Simulation summary

- rock-salt hafnium(III) nitride (space group Fm-3m, No. 225), (001) surface, 9.1 Å slab: GGA-PBE density of states within about 0.2 eV of the Fermi level 0.443 states/eV per atom
- hexagonal niobium disilicide, (0001) surface, 10.9 Å slab: GGA-PBEsol density of states within about 0.2 eV of the Fermi level 0.750 states/eV per atom
- cubic elemental manganese (space group Fm-3m, No. 225), (001) surface, 3.5 Å slab: LDA (remark: doubtful) density of states within about 0.2 eV of the Fermi level 1.794 states/eV per atom
- monoclinic SnNbS2Se2 (space group P2/m, No. 10), 2D slab, 2-layer stack: LDA (remark: doubtful: the cells may differ in a second way, such as a distortion that only some of them made, so their differences needn't come from the stated change) density of states within about 0.2 eV of the Fermi level 0.423 states/eV per atom
- orthorhombic Pb3GeSn2 (space group Imm2, No. 44), (010) surface, 7.0 Å slab: PBE+D3(BJ) density of states within about 0.2 eV of the Fermi level 0.629 states/eV per atom
- PdCo, (100)-oriented film, ≈8-Å-thick layer, film plane {110} in the underlying cubic frame, outermost Pd exchanged for Ni: GGA-PBEsol density of states within about 0.2 eV of the Fermi level 1.250 states/eV per atom, spin polarisation near the Fermi level -75.78 %, largest spin moment on one atom 1.998 μB
- CdAu2Ca, (110)-oriented film, roughly 7 Å in thickness, outermost Ca sites occupied by In: WC (remark: doubtful) density of states within about 0.2 eV of the Fermi level 0.301 states/eV per atom
- WC-type molybdenum monophosphide, (11-20) surface, 6.5 Å slab: GGA-PBE density of states within about 0.2 eV of the Fermi level 0.769 states/eV per atom
- tetragonal GaFeMo (space group I4mm, No. 107), (100) surface, 4.3 Å slab: GGA-PBEsol (remark: doubtful) density of states within about 0.2 eV of the Fermi level 1.363 states/eV per atom
- PdSe2 (space group Pa-3), (010) surface, 12.5 Å film: GGA-PBE density of states within about 0.2 eV of the Fermi level 0.453 states/eV per atom
- orthorhombic ordered Zr0.5Ti0.5Si (space group Pmn2_1, No. 31): RPBE density of states within about 0.2 eV of the Fermi level 0.296 states/eV per atom
- D024 Ni3Ti, (0001) surface, 14.4 Å slab: r²SCAN (remark: doubtful) density of states within about 0.2 eV of the Fermi level 0.358 states/eV per atom
- tetragonal Ni2FeMn (space group I-4m2, No. 119), (100) surface, 7.0 Å slab: LDA (remark: not the ground state; doubtful) density of states within about 0.2 eV of the Fermi level 1.336 states/eV per atom, spin polarisation near the Fermi level -39.39 %, largest spin moment on one atom 3.391 μB
- ε-InAu3: GGA-PBE density of states within about 0.2 eV of the Fermi level 0.327 states/eV per atom
- monoclinic CuNi (space group C2/m, No. 12), (001) surface, 16.8 Å slab: AM05 (remark: doubtful) density of states within about 0.2 eV of the Fermi level 1.163 states/eV per atom
- rhombohedral AlAg (space group R-3m, No. 166), (11-20) surface, 8.9 Å slab: GGA-PBE (remark: doubtful) density of states within about 0.2 eV of the Fermi level 0.396 states/eV per atom
- BaPtSb (space group P-6m2), (11-20) surface, 11.3 Å film: GGA-PBEsol density of states within about 0.2 eV of the Fermi level 0.642 states/eV per atom
- cubic copper disulphide (space group Pa-3, No. 205), (001) surface, 8.6 Å slab: LDA density of states within about 0.2 eV of the Fermi level 0.546 states/eV per atom
- 6R-calcium disilicide (space group R-3m, No. 166), (11-20) surface, 3.9 Å slab: RPBE density of states within about 0.2 eV of the Fermi level 0.461 states/eV per atom
- orthorhombic Sn4Pt (space group Ccce, No. 68), (001) surface, 13.1 Å slab: GGA-PBE density of states within about 0.2 eV of the Fermi level 0.489 states/eV per atom
- Ba2SrPt3Sb3 (space group R32), (10-10) surface, 4.5 Å film: GGA-PBEsol (remark: doubtful) density of states within about 0.2 eV of the Fermi level 0.226 states/eV per atom
- Y4AgHg2In (space group R-3m): r²SCAN density of states within about 0.2 eV of the Fermi level 0.747 states/eV per atom
- In3La, (111)-oriented film, thickness ≈ 8 Å: GGA-PBE density of states within about 0.2 eV of the Fermi level 0.889 states/eV per atom
- monteponite (cadmium monoxide), (001) surface, 21.2 Å slab: GGA-PBEsol density of states within about 0.2 eV of the Fermi level 0.053 states/eV per atom